Calculated properties

Compound & Symmetry & System & Functional & Mean nearest-neighbour distance [angstrom] & Extent of the slab's atomic coordinates along the surface normal [angstrom] & Minimum interatomic distance [angstrom] \\
\hline
BaSr4Ca8(110) slab & C2/m & thickness t = 15.5 Å & r²SCAN & 3.950 & 15.02 & 3.840 \\
ZrTaAlC & P63mc & (10-10) surface, 13.7 Å film & r²SCAN & 2.345 & 12.49 & 2.105 \\